Calculated properties

With optB88-vdW//r2SCAN+rVV10, we obtain for the reaction Ru(EtCp)2 → C14H17Ru* + H* (by C-H scission, on the surface's metal atoms; Ru(EtCp)2 = bis(ethylcyclopentadienyl)ruthenium) at a full inhibitor layer of 3-hexyne (bound by hexyne → C6H9* + ½ H2; 2.8 per nm²), less one molecule per cell, on pristine (100) surface of TiN (simulation cell cross-section 1.78 nm²) (remark: not checked against measurements; its electronic state is in doubt) an energy of the transition state with respect to the separated reactants of 0.67 eV, an activation barrier relative to the adsorbed state of 1.90 eV and a ΔETS = ETS(with inhibitor) − ETS(without inhibitor), best site on each surface of 0.46 eV.